We ran rev-vdW-DF2 on an ordered monolayer of the aminosilane C15H35NOSi (O-H* + R-SiMe2(NMe2) → O-SiMe2R* + HNMe2, R = 11-hydroxyundecyl) on hydroxyl-terminated α-Al2O3(0001) (bridging OH, 15.3 nm⁻²) (2.56 molecules per nm², 2 per cell) (remark: this kind of calculation missed its lab check) and found that its z_max(molecules) − z_max(uncoated surface), excluding H atoms is 9.8 angstrom. We ran LC-ωPBE-D3(BJ)/SMD//B3LYP-D4 on the aqueous reaction H2O2 + SiF(OH)(OSiH3)2 → SiF(OH)(OOH)(OSiH3) + SiH3(OH) (undissociated molecules at 1 mol/L in pure water, no explicit solvent) (remark: checked against only a few measurements) and found that its Gibbs free energy of reaction at 25 °C is 39.7 kJ mol⁻¹. We ran harmonic transition-state theory on rev-vdW-DF2 on the reaction Hf(CH3O)(MeCp)2N* → Hf(MeCp)2N* + CH3O* on Hf/N-terminated HfN(100) (remark: this method missed its lab check on barriers; an adsorbate's ring lies on the surface, and has nearly left its metal) and found that its log10 of the site-normalized backward rate constant in s⁻¹ at unit coverages, 300 °C is 0.9. We ran rev-vdW-DF2 on N diffusion toward the bulk at the tetragonal MoSi2(112) surface with Si termination (the most weakly bound atom of an adsorbed layer of 4.8 N atoms/nm² (4 per cell), with the others left on the surface, from its most stable site up to 2.15 Å deep to that 2.15 to 4.3 Å deep) (remark: not checked against measurements; not the effective barrier, as the route passes a lower minimum that would trap the atom) and found that its transition-state energy relative to the initial state, excluding zero-point energy is 1.65 eV. When a 6-atom Zn cluster on α-cristobalite SiO2(101) with 4.9 F per nm² (lowest form found, unreacted with the surface) is calculated with rev-vdW-DF2 (remark: the same calculation in r2SCAN+rVV10 missed its lab check; a larger cell may hold a lower, longer shape), the energy gain per atom on clustering of isolated adatoms (positive if clustering is favourable) is 0.13 eV, the energy required to detach a single atom from the cluster onto the bare surface as an isolated adatom is 0.15 eV, the excess energy per atom relative to the bulk metal is 0.86 eV, the per-atom atomization energy of the supported cluster, to free atoms and the bare surface is 0.24 eV, the dissociation energy into adsorbed 4-atom and 2-atom clusters is 0.27 eV and the dissociation energy into adsorbed 3-atom and 3-atom clusters is 0.60 eV. We ran r2SCAN+rVV10 on the band of the antisymmetric Hf-O stretch of O bonded to Hf and Zr (mixed with the Zr-O stretch of O bonded to Hf and Zr; antisymmetric Zr-O stretch of O bonded to Hf and three Zr; 2 modes per cell) at the reacting site after the step O-H* + O-HfCl3* → (O)2HfCl2* + HCl (earlier: HfCl4 binds at O-H and loses Cl as HCl) on hydroxylated m-ZrO2(-111) surface at a bridging OH coverage of 4.5 nm⁻² (1.3 nm² cell) (remark: such values missed their lab check in r2SCAN+rVV10; the product may have lower forms; less sure, as it couples to atoms that were held) and found that its intensity-weighted average harmonic wavenumber is 554 cm-1 and its harmonic wavenumber ν̃ of the deuterated analogue (D instead of H) is 553 cm-1. We ran r2SCAN on HSE06 geometries on the Li-Ga pair (Li_Al–Ga_Al) in wurtzite aluminum nitride (P63mc) (charge -1, spin 1/2, about Cs symmetry, nucleus: Al with 4 N at 1.87 to 1.91 Å, 1.88 Å from the atom with the most spin, mean of 2 alike) (remark: the isotropic part lacks core polarization) and found that its isotropic component of the aluminum-27 hyperfine interaction is -26.2 MHz and its ²⁷Al anisotropic hyperfine constant b (A∥ = a + 2b) is 0.78 MHz. When the gas-phase protolysis Ru(Me-amd)2(CO)2 + CH3OH → Ru(Me-amd)(CH3O)(CO)2 + HMe-amd (HMe-amd: N,N'-dimethylacetamidine, Me-amd: N,N'-dimethylacetamidinate) is calculated with ωB97M-V//ωB97X-D3(BJ) (ωB97X-V for some structures) (remark: this method missed its lab check on transition metals' reaction enthalpies), the enthalpy change of the reaction at 298 K is 115.3 kJ mol⁻¹, the reaction Gibbs energy ΔrG at 100 °C and 1 bar is 102.4 kJ mol⁻¹, the reaction Gibbs energy ΔrG at 200 °C and 1 bar is 97.6 kJ mol⁻¹, the reaction Gibbs energy ΔrG at 300 °C and 1 bar is 92.6 kJ mol⁻¹ and the reaction Gibbs energy ΔrG at 400 °C and 1 bar is 87.3 kJ mol⁻¹. We ran r2SCAN+rVV10 on an O atom (in CH2O2; bonded to C, and to Si of the surface) of reacted HCOOH (inserted into a surface Si-Si bond) on Si(100)(2×1) with 0.5 ML NH2 and 0.5 ML H paired on each dimer, with NH2 confined to one side of the row (coverage 0.85 per nm²) (remark: other products may be lower) and found that its bond distance R(O–C) is 1.39 angstrom, its adsorbate–surface O–Si bond length is 1.67 angstrom and its height z (z = 0 at the top heavy atom of the adsorbate-free surface) is -0.5 angstrom. We ran RPBE on rescaled r2SCAN geometries on an interstitial I atom (I_i) in titanium disilicide (TiSi2) (Cmcm) (most stable site, I takes a site of Si and pushes that atom out, I next to 6 Ti and 9 Si, host Si displaced off the lattice sites, I taken from HI with release of H2) (remark: not checked against measurements; the lowest interstitial has a host atom off its site, which may take a high barrier to reach; the small cell strains the interstitial, raising its energy) and found that its solution energy E_sol excluding zero-point energy is 8.54 eV and its energy of dissolution (r2SCAN ZPVE included) is 8.56 eV. We ran transition-state theory on r2SCAN+rVV10 on a single Rh adatom at a B step (with a triangular microfacet) of Al(111) (remark: this method missed its lab check on barriers; the adatom is metastable, as it's lower once it enters or rearranges the surface; the prefactor is assumed, and may be tenfold off; only a scale, as the barrier is under 3 kT) and found that its adatom jump rate per path on the terrace at 400 °C is 1.8e+11 s⁻¹. We ran rev-vdW-DF2 on adsorbed HI splitting into H* and I* on the Ni/Si-terminated NiSi (111) facet precovered with 6.0 I per nm² (1.16 nm² cell) (remark: not checked against measurements; an adsorbed state may be short-lived; the surface itself rearranges; the layer rearranges into a higher form than its reference, and a lower one may exist) and found that its ΔEr (each adsorbed species calculated separately) is -0.38 eV. When an O atom (bonded to 1 In, 1 Ga and 1 Zn; to 1 In, 2 Ga and 1 Zn without the defect; 3.73 Å from the defect) at an O vacancy holding two H (charge 0; as two H on metals; the missing O was bonded to 2 Ga and 1 Zn; nearest metals Ga at 1.8 Å, Ga at 2.4 Å, Zn at 2.6 Å, Ga at 3.0 Å and Ga at 3.6 Å) in amorphous In-Ga-Zn-O (In:Ga:Zn = 1:4:1) is calculated with HSE06 on r2SCAN geometries (remark: such values missed their lab check; a learned potential made the glass; includes a lasting rearrangement of the glass), the C_Q(¹⁷O) is 3.74 MHz. We ran HSE06 on Sr incorporated on the Ga sublattice (Sr_Ga) in luzonite-type Ga3AlAs4 (an ordered alloy) (remark: a lower state may be missing; a further charge may be stable; not checked against measurements) and found that its highest stable charge state is 0.00 e and its lowest stable defect charge state is -1 e. We ran a mean-field microkinetic model on r2SCAN+rVV10//rev-vdW-DF2 (worse than guessing on published processes) on thermal ALD of Rh on Rh(100) from Rh(C2H4)2(acac), then O2 (doses: 10 Pa for 2 s then 100 Pa for 10 s, with 5 s purges, acac: acetylacetonate) (remark: this model missed its lab check; the model has no sink for the precursor's carbon, so any that stays limits growth; saturation is unsure, as dense layers rebuild the surface) and found that its T_min of the ALD window (scan range 50–400 °C) is 100 °C. We ran r2SCAN ΔSCF on HSE06 geometries on an O atom (bonded to 1 Si at 1.61 Å, 1 Zr at 2.17 Å and 1 Hf at 2.49 Å; 2.9 Å from the defect's centre; 0.2 Å into the amorphous SiO2 from the interface) at an O vacancy with added Cl (charge 0; spin moment 1 μB; 0.6 Å into the orthorhombic Hf0.5Zr0.5O2 from the interface) in a stack of o-Hf0.5Zr0.5O2(100) on a-SiO2 (remark: atoms' shifts narrowly missed their lab check; one small model of the interface; the alloy is an ordered stand-in; the mean of any spin-split line; includes this model's interface dipole) and found that its chemical shift of the O 1s line relative to its mean in defect-free orthorhombic Hf0.5Zr0.5O2 is 0.51 eV. When gaseous CoCp(PF3) (name: (cyclopentadienyl)(trifluorophosphine)cobalt) is calculated with B2GP-PLYP-D3(BJ)//ωB97X-D3(BJ) (remark: not checked against measurements; an electronic state is unsure), the VEA is 0.06 eV. We ran r²SCAN on the Ga-Ga pair (Ga_As–Ga_As) in ZB gallium arsenide (charge -2) (remark: such values missed their lab check; one k-point can split like atoms by about 0.3 eV) and found that its ΔEB(As 3d) relative to the perfect crystal (initial state, mean of 2 atoms 3.5 Å from the defect centre) is -0.69 eV, its As 3d binding energy shift relative to defect-free bulk in the initial-state approximation (single atom 4.5 Å from the defect centre) is -0.48 eV and its ΔEB(As 3d) relative to the perfect crystal (initial state, mean of 4 atoms 5.2 Å from the defect centre) is -0.45 eV. We ran HSE06 on the vacancy-Si pair (Vac_O–Si_Y) in cubic yttrium oxide (charge +2, spin 1/2, on the Y site with 6 O at a mean 2.28 Å, about C1 symmetry, nucleus: O with 1 Si at 1.68 Å and 3 Y at 2.51 to 2.80 Å, 4.21 Å from the atom with the most spin) and found that its ¹⁷O A-tensor eigenvalue of smallest magnitude is -9.74 MHz, its ¹⁷O A-tensor eigenvalue of intermediate magnitude is -9.81 MHz, its ¹⁷O A-tensor eigenvalue of largest magnitude is -14.9 MHz and its core contribution to the ¹⁷O Fermi contact term is 1.03 MHz. We ran r2SCAN on HSE06 geometries on Al on Ge's site next to N on O's site in α-quartz GeO2 (P3121) (charge +1, spin 1/2, about C1 symmetry, nucleus: O with 1 N at 1.33 Å and 1 Ge at 1.88 Å, part of the defect, 1.33 Å from the atom with the most spin) and found that its ¹⁷O nuclear quadrupole coupling e²Qq/h is -12.5 MHz and its Voronoi spin population of the atom is 0.285 electrons. When the removal of one surface atom as Pd(g) on initially bare Pd(100), after adsorbing 0.8 Cl per nm² (1.21 nm² cell) is calculated with r2SCAN+rVV10 (remark: not checked against measurements; an upper bound; its electronic state is in doubt; r2SCAN+rVV10's magnetism here may be an artefact), the minimum removal energy over the sites sampled, any ligands coming from the surface is 4.98 eV. When BaZrO3 in the perovskite structure with 1 H_i and 1 Zr-site Al per 8 f.u. (lowest arrangement found, stress-free, space group Pm, pseudocubic axes a ≤ b ≤ c, single domain at 0 K and fixed strain) is calculated with r2SCAN+rVV10 with PBEsol's Born charges and ε∞ (remark: this method missed its lab check; functionals disagree on whether it's polar; its symmetry isn't settled), the mean static dielectric constant ε0 is 42.3, the εa(0) is 40.2, the static dielectric tensor component εbb is 43.7 and the static permittivity εc is 43.0. We ran HSE06 on an interstitial H atom near the interface of a SiO2 layer on Si(110) (0.3 Å into the Si from interface 1, bonded to 1 Si at charge +1, bonded to 1 Si at charge -1, Fermi level at the VBM of Si, against H2 molecules) (remark: one site in one model; its rebonding leaves an atom further out short of a bond; not checked against measurements) and found that its formation energy (q = 0) is 1.49 eV. When the reaction Si2H6* → SiH3SiH2* + H* on Si-terminated MnP-type RhSi(011) (axes b < a < c) precovered with 12.6 Si per nm² (1.58 nm² cell) is calculated with RPBE//rev-vdW-DF2 (remark: the search may have missed a lower arrangement of the layer; the reactant is unbound in this method, so this means little), the intrinsic activation energy of the surface step, from the adsorbed reactant is 0.38 eV. When Ru at the Cu(111)/α-Al2O3(0001) coincidence interface with O-terminated α-Al2O3 (one solute atom per 0.72 nm², matched at 13:4 surface cells, rotated by 13.9°, Al2O3 strained by -4.2% and -4.2%) is calculated with RPBE (remark: not checked against measurements; an idealized interface, with no sites tried inside the Al2O3; the host has moments that may be an artifact), the solute binding energy at the most stable site relative to a substitutional site in bulk Cu, negative if bound is -0.84 eV. We ran r²SCAN on interstitial Li in rhombohedral YOF (R-3m) (remark: this charge state isn't settled) and found that its shortest Li–F bond length, q = -1 is 2.00 angstrom. We ran r²SCAN on a Ga atom (bonded to 4 O; 2.48 Å from the defect) at interstitial H (charge +1; as a hydroxyl; nearest metals Ga at 2.4 Å, Ga at 2.5 Å, Ga at 2.7 Å, Ga at 3.1 Å and Ga at 3.4 Å) in a-Ga-Zn-O (cation ratio Ga:Zn = 5:1) (remark: such values missed their lab check; a learned potential made the glass; includes a lasting rearrangement of the glass) and found that its ⁷¹Ga NMR quadrupolar coupling parameter C_Q is 12.4 MHz and its asymmetry parameter η of the electric field gradient tensor is 0.65. When an In atom (bonded to 5 O; to 6 O without the defect; 2.89 Å from the defect) at an O vacancy (charge 0; the missing O was bonded to 1 In and 2 Ga; nearest metals Ga at 1.5 Å, Ga at 1.8 Å, In at 2.9 Å, In at 2.9 Å and Zn at 3.2 Å) in amorphous In-Ga-Zn-O (In:Ga:Zn = 1:2:1) is calculated with r²SCAN (remark: not checked against measurements; a learned potential made the glass; with the core hole its sign may differ), the In 1s BE shift (initial state only) vs. mean In BE of the defect-free film is -0.01 eV and the initial-state In 1s core-level binding energy shift relative to the same atom in the defect-free structure is 0.23 eV. When Co impurity in Ni2Al3 (P-3m1) (rich limits set by the pure elements or spontaneous vacancies, ignoring other compounds) is calculated with PBEsol on r2SCAN geometries (remark: the same calculation in r2SCAN missed its lab check), the equilibrium activation energy for diffusion by the Ni vacancy mechanism, relative to its most stable site (Ni-rich limit) is 4.80 eV and the equilibrium activation energy Q for diffusion via Ni vacancies in the Al-rich limit, measured from its lowest-energy site is 3.25 eV. We ran rev-vdW-DF2 on the band of the C-H stretch of CH3 bonded to Al and Hf (the lower in wavenumber of 2 such; one mode per cell) at the reacting site after the step O-H* + AlMe3 → O-AlMe2* + CH4 on (-111) facet of monoclinic HfO2 hydroxylated to 2.3 terminal and 2.3 bridging OH sites per nm² (1.3 nm² cell) (remark: such values missed their lab check in r2SCAN+rVV10; the product may have lower forms) and found that its harmonic vibrational wavenumber ν̃ is 2863 cm-1. When GaN (P63mc) with Sn on 6.25% of the N sites (2.7×10²¹ cm⁻³) (periodic array of neutral dopants, at the undoped r2SCAN lattice, no spin-orbit coupling) is calculated with r²SCAN (remark: not checked against measurements), the calculated centroid of the second-lowest majority-spin impurity band in the band gap, measured from the valence band maximum is 1.61 eV, the calculated E_min − E_VBM of the second-lowest majority-spin impurity band in the gap is 1.36 eV, the calculated E_max of the second-lowest majority-spin gap-state band above the VB edge is 2.87 eV, the fractional occupancy of the second-lowest impurity band in the band gap, majority spin is 98 %, the second-lowest majority-spin in-gap impurity-band weight on Sn is 34 % and the share of the second-lowest majority-spin intragap impurity band carried by the host atoms adjacent to the Sn dopant is 24 %. When an In atom (bonded to 7 O at 2.10 to 2.43 Å) in a-In-Ga-O (cation ratio In:Ga = 2:1) (defect-free, quenched sample 4) is calculated with r2SCAN with semicore states (remark: such values missed their lab check, which had only other elements; a learned potential made the glass; the sign means little, as η is near 1), the C_Q (e²qQ/h) of ¹¹⁵In is 227 MHz.